[ωB97X-D3(BJ)] gaseous AsH2(NH2), name: aminoarsine: Hirshfeld charge on As = 0.15 e, minimum Hirshfeld atomic charge among terminal H atoms on the central As = -0.04 e, most positive charge from Hirshfeld population analysis for a terminal hydrogen attached to the arsenic centre = -0.02 e, Hirshfeld charge of the amido ligand = -0.09 e
[r2SCAN ΔSCF] amorphous In-Ga-Zn-O (In:Ga:Zn = 2:2:1), O atom (of a hydroxyl; neighbours In at 2.17 Å (which has 6 O), In at 2.26 Å (5 O), In at 2.46 Å (6 O); H at 0.988 Å; 0.99 Å from the defect) at interstitial H (charge -1; as a hydroxyl; nearest metals Zn at 2.5 Å, In at 2.6 Å, In at 2.6 Å, Zn at 2.9 Å and Ga at 3.0 Å) (remark: a learned potential made the glass; metals trap two of the electrons, and in HSE06 such forms are almost never as stable as charge +1; includes a lasting rearrangement of the glass; without the cell's charged background, about 0.2 eV higher per unit of positive charge): XPS chemical shift ΔE_b of the O 1s level relative to its mean in the defect-free film = 0.81 eV
[CCSD(T)//ωB97X-D3(BJ)] gas-phase dissociation WO(NMe2) → W(NMe2) + O (remark: not checked against measurements): bond dissociation energy at 0 K = 7.28 eV
[harmonic transition-state theory on r2SCAN+rVV10//rev-vdW-DF2] elementary step CH2CH* + * → C2H2* + H* on Mo(111) (remark: the same calculation in rev-vdW-DF2 missed its lab check on barriers): log10 of the forward rate constant in s⁻¹ at 200 °C = 12.5, log10 of the forward rate constant in s⁻¹ at 300 °C = 12.6, log10 of the forward rate constant in s⁻¹ at 400 °C = 12.6, log10 k_b (s⁻¹ per site, unit coverages) at 300 °C = 3.1
[DFT-r2SCAN] CoSi (space group P213), free-standing 0.66 nm thick (100) film, 12 atomic layers, both faces Co/Si-terminated and cut 0.87 Å above the next Co/Si layer, with 5.2 F atoms/nm² adsorbed in an ordered layer on the top face, 300 K, current along the more conductive in-plane <100> axis (remark: not checked against measurements; magnetic here, unlike the bulk, perhaps spuriously; functionals differ widely on its moments): width-normalised ballistic conductance for a chemical potential shift of -0.2 eV = 3.07 G₀/nm, width-normalised ballistic conductance for a chemical potential shift of -0.1 eV = 2.72 G₀/nm, width-normalised ballistic conductance for a chemical potential shift of +0.1 eV = 2.14 G₀/nm, width-normalised ballistic conductance for a chemical potential shift of +0.2 eV = 1.52 G₀/nm
[ωB97X-D3(BJ)] gaseous SiI(NMe2)3, name: tris(dimethylamino)iodosilane: Hirshfeld charge on Si = 0.42 e, Hirshfeld charge on I = -0.18 e, q_Hirshfeld per NMe2 ligand = -0.08 e
[CCSD(T)//ωB97X-D3(BJ)] gas-phase dissociative ionization e⁻ + dmamp → (CH3)2NCH2C(O)CH3⁺ + CH3 + 2 e⁻, parent molecule: 1-dimethylamino-2-methyl-2-propoxyl radical (remark: not checked against measurements): E_th (thermochemical, 0 K) = 7.83 eV
[transition-state theory on r2SCAN+rVV10] amorphous Si3N4 with 4.3 NH2 and 4.3 NH per 100 Å² of surface, reaction [CO2]H* + RuO4 → [CO2]ORuO2(OH)* at a full inhibitor layer of HCOOH (bound by HCOOH + NH2* → CHO2* + NH3; 4.3 per nm²), less one molecule per cell,, 1.16 nm² cell, gas at 10 Pa (remark: not checked against measurements; its edge-sharing tetrahedra may be unusually reactive; one patch of a glass that a learned potential made; the slab has a lower form; with estimated vibrations): log10(r_net / s⁻¹) per site at 150 °C, competing reactions neglected = -0.4, log10(r_net / s⁻¹) per site at 250 °C, competing reactions neglected = -0.3, log10(r_net / s⁻¹) per site at 350 °C, competing reactions neglected = -0.1